First-principles data

| Crystal | Space group | System | Method | Remark | Result |
|---|---|---|---|---|---|
| In-Zn-O in the amorphous phase (In:Zn at. ratio 1:2) | - | O atom (bonded to 1 In and 3 Zn at 1.91 to 2.15 Å), defect-free, quenched sample 7 | r2SCAN with semicore states | such values missed their lab check; a learned potential made the glass; the sign means little, as η is near 1 | C_Q (e²qQ/h) of ¹⁷O 1.45 MHz |
| a single Pt adatom on Si(111), with one F on each top Si atom | - | - | transition-state theory on r2SCAN+rVV10 | this method missed its lab check on barriers; the adatom is metastable, as it's lower once it enters or rearranges the surface; a lower route may have been missed; it lies within the top layers, so is no ordinary adatom; the saddle lies beneath the surface; an idealized termination | rate constant k_hop(25 °C) per path, easiest direction 1500 s⁻¹; rate constant k_hop(100 °C) per path, easiest direction 110000 s⁻¹; rate constant k_hop(250 °C) per path, easiest direction 1.4e+07 s⁻¹; rate constant k_hop(400 °C) per path, easiest direction 2e+08 s⁻¹ |
| amorphous In-Ga-Zn oxide (In:Ga:Zn = 1:1:4) | - | Zn atom (bonded to 4 O; 3.80 Å from the defect) at an O vacancy holding one H (charge +1; as H on metal; the missing O was bonded to 1 In, 1 Ga and 2 Zn; nearest metals Ga at 1.8 Å, Zn at 2.0 Å, In at 2.5 Å, Zn at 2.6 Å and Ga at 3.2 Å) | r2SCAN | such values missed their lab check; a learned potential made the glass; the sign means little, as η is near 1 | ⁶⁷Zn quadrupolar coupling constant C_Q 15.0 MHz; asymmetry parameter η of the electric field gradient tensor 0.93 |
| regular Si-Si bond with 2 added Cl atoms near the SiO2/Si(001) interface, model 2 | - | 1.9 Å into the Si from interface 1 | HSE06 | one site in one model; its depth differs with its charge; not checked against measurements | E_bind(2 Cl) referenced to free atoms, positive for binding, q = 0 for both initial and final states 3.97 eV; Eb(2 Cl), free-atom reference, positive if bound, EF at EV(Si) 3.97 eV; Eb relative to 2 isolated Cl atoms (Eb > 0 if bound), EF at midgap of Si 3.97 eV; binding energy relative to 2 free Cl atoms (positive if bound), Fermi level at the CBM of Si 3.97 eV |
| bare Co(0001) | - | surface Co atom (bonded to 9 Co, and to B of the adsorbate; level with the adsorbate-free surface's top heavy atom) beside the adsorbed product of the step BH3 → BH2* + H*, coverage 1.19 per nm² | r2SCAN+rVV10 | the product may have lower forms | shortest Co–Co bond length 2.42 Å; max. Co-Co bond distance 2.51 Å; Co(surface)-B(adsorbate) bond distance 2.11 Å |
| rhombohedral Bi2Se3 | R-3m, no. 166 | Cu_i center | HSE06 + a hydrogenic model with r2SCAN's band mass | a lower state may be missing; spin-orbit coupling matters here, and is left out; less sure for a partly filled d or f shell; this method missed its lab check | transition level ε(+1/0) measured from the VBM 0.84 eV; transition level ε(+1/0) measured down from the CBM 0.00 eV |
| SiHCl3* → SiHCl2* + Cl* on Br-precovered, Si-terminated tetragonal MoSi2(112) (6.5 Br/nm²) | - | 1.24 nm² cell | harmonic transition-state theory on optB88-vdW//rev-vdW-DF2 | the same calculation in rev-vdW-DF2 missed its lab check on clean surfaces' barriers; the layer has a lower arrangement that the search missed; the barrier may be too high, as the path starts above the reactants' lowest state; the surface itself rearranges; counts from the reactant's rearranged layer; the top may be too high, as its layer is in a higher form than the reactant's | base-10 logarithm of the reaction probability per incident gas molecule at 300 °C, if not blocked by the layer -21.2 |
| cleavage of the Si–Ge bond by aqueous HF2⁻ in the Si(OH)3-Ge(SiH3)3 cluster model of SiGe | - | 3 further explicit waters, etchant at 1 mol/L, associative path | ωB97M-V/SMD//B3LYP-D4 | this method missed its lab check; in ωB97M-V/SMD it lies below a neighboring minimum, so is no barrier from that side | ΔG of TS2 vs. separated reactants (Si–Ge cleavage, 25 °C) 22.9 kJ/mol |
| TiO2(110) (rutile, fluorinated, terminal F: 5.2 nm⁻², bridging F: 5.2 nm⁻²) | - | etch step *TiF + HF(g) → *TiF-F + H (on 1 O) (HF splitting its H-F bond), 1.15 nm² cell | r2SCAN+rVV10 | sensitive to the slab's thickness; the surface is metastable, as it has a lower form | new titanium–fluorine bond length in the product 1.79 Å |
| Ga-Zn-O in the amorphous phase (Ga:Zn at. ratio 2:1) | - | O atom (bonded to 3 Ga at 1.88 to 1.93 Å), defect-free, quenched sample 7 | LAK on r2SCAN geometries | such values missed their lab check; a learned potential made the glass | C_Q (e²qQ/h) of ¹⁷O 5.09 MHz |
| amorphous Ga-Zn oxide (Ga:Zn = 1:1) | - | O atom (bonded to 3 Ga; 2.82 Å from the defect) at interstitial H (charge -1; as a hydroxyl; nearest metals Ga at 2.3 Å, Zn at 2.4 Å, Zn at 2.6 Å, Zn at 2.7 Å and Zn at 2.9 Å) | HSE06 on r2SCAN geometries | such values missed their lab check; a learned potential made the glass; metals trap two of the electrons | C_Q (e²qQ/h) of ¹⁷O 6.28 MHz |
| V_Se–Rh_Pt defect complex in free-standing 1L 1T-PtSe2 | - | - | dielectric-dependent range-separated hybrid r2SCAN | - | thermodynamically stable charge state with the Fermi level at mid-gap 0.00 e; highest thermodynamically stable charge state 1 e; most negative thermodynamically stable charge -1 e |